Simulation summary

- tetragonal rutile SnO2, point defect Hg(Sn), charge 0, spin 1, about D2h symmetry, nucleus: Sn with 6 O at 2.04 to 2.07 Å, 3.75 Å from the atom with the most spin, mean of 4 alike: PBEsol on HSE06 geometries (remark: the isotropic part lacks core polarization) ¹¹⁹Sn isotropic hyperfine parameter -4.57 MHz, anisotropic ¹¹⁹Sn hyperfine coupling constant b (A∥ = a + 2b) -2.55 MHz
- low quartz (SiO2), Ga(Si)–Sn(Si), charge 0, spin 1/2, about C1 symmetry, nucleus: Sn with 4 O at 1.89 to 2.00 Å, part of the defect, 2.0 Å from the atom with the most spin: HSE06 (remark: the isotropic part lacks core polarization) ¹¹⁹Sn isotropic hyperfine parameter 339 MHz, anisotropic ¹¹⁹Sn hyperfine coupling constant b (A∥ = a + 2b) 11.9 MHz